Computed values

Within HSE06, Ta4Nb3W (P4/mmm) is found to have a N(E) within ~0.2 eV of EF of 1.008 states/eV per atom.
Ta2Pd3Au4 (C2/m) was studied in PBEsol, where its N(E) within ~0.2 eV of EF equals 0.417 states/eV per atom.
Zr2TiSn2Se10 (P3m1) (-0.8% [1-100] uniaxial strain) was studied in LDA (remark: doubtful: the gap is so narrow that the bands may be crossed or inverted), where its calculated energy gap equals 0.04 eV.
Al2PSb (Ama2) was studied in M06-HF, where its calculated energy gap equals 5.30 eV.
Within r²SCAN+rVV10, Zr4Pt2NiPd (Pm) is found to have a N(E) within ~0.2 eV of EF of 0.706 states/eV per atom.
Ti3VC4 (Cmmm) was studied in r2SCAN, where its formation energy per atom equals -0.94 eV atom⁻¹.
Within HLE16, SnPt2O6 (C2/m) is found to have a calculated Eg (direct) of 2.012 eV.
Within HSE06, KAg2PCl6 (R3) ((0001) biaxial strain, ε = +3%) is found to have a perpendicular strain ε⊥ along the (0001) normal of -4.036 %.